Simulation summary

Experimentally, SrCO3 (Pnma) has a formation enthalpy of -1168 kJ/mol (298 K). We ran r²SCAN+rVV10 on strontianite (SrCO3) (Pnma) and found that its ΔHf is -2.5 eV/atom.
When Ta4Co3 (I-43d) is calculated with PBE, the ΔHf is 0.1 eV/atom.
When PdCr2O4 (P-1) is calculated with r2SCAN, the ΔHf is -1.8 eV/atom.
When Ba2LaF7 (P6_3/mmc) is calculated with r2SCAN, the ΔHf is -4.3 eV/atom.
We ran r2SCAN on Zr2Rh (Fd-3m) and found that its ΔHf is -0.6 eV/atom.
When SrTh2O4(O2) (P6_3/mmc) is calculated with r2SCAN, the ΔHf is -3.3 eV/atom.
We ran r²SCAN+U on Ca2YMo3O8 (R-3m) and found that its ΔHf is -2.7 eV/atom.
As measured, Li2B4O7 (I41cd) has a formation enthalpy of -3374.4 kJ/mol (tetragonal, 298 K). When Li2B4O7 (I41cd) is calculated with r2SCAN, the ΔHf is -2.6 eV/atom.
Experiment gives BeCl2 (α, orthorhombic) a formation enthalpy of -491 kJ/mol. We ran r²SCAN0 on BeCl2 (I-43m) and found that its ΔHf is -1.7 eV/atom.
When CdMn3O6 (R3) is calculated with r²SCAN+U, the ΔHf is -1.8 eV/atom.
We ran r2SCAN on GdCo3Al2 (P6/mmm) and found that its ΔHf is -0.3 eV/atom.
When TbFeSi2 (Cmcm) (spin polarization neglected) is calculated with PBE, the ΔHf is -0.6 eV/atom.
We ran r2SCAN on OsV2O6 (P2_1) and found that its ΔHf is -2.1 eV/atom.
When Na2UTiO6 (R3) is calculated with r2SCAN, the ΔHf is -3.0 eV/atom.
When LiNbSe2 (P63/mmc) is calculated with HSE06+D3, the ΔHf is -1.3 eV/atom.
We ran r²SCAN+rVV10 on Th(BH4)4 (I422) and found that its ΔHf is -0.2 eV/atom.
We ran HSE06+D3 on Ba3Lu2O5Cl2 (I4/mmm) and found that its ΔHf is -3.3 eV/atom.
When KNa2Pb (Fm-3m) is calculated with r2SCAN, the ΔHf is -0.2 eV/atom.
We ran r2SCAN on TiCuH (P4/nmm) and found that its ΔHf is -0.3 eV/atom.
When MgIrGe (Pnma) is calculated with r2SCAN, the ΔHf is -0.5 eV/atom.
When CsMgH3 (Pm-3m) is calculated with r2SCAN, the ΔHf is -0.3 eV/atom.
We ran r²SCAN+rVV10 on CsTaSe5 (C222_1) (spin polarization neglected) and found that its ΔHf is -0.7 eV/atom.
When Cs2RhCl6 (Fm-3m) is calculated with r²SCAN+rVV10, the ΔHf is -1.6 eV/atom.
We ran r²SCAN0 on MgZrF6 (P312) and found that its ΔHf is -4.1 eV/atom.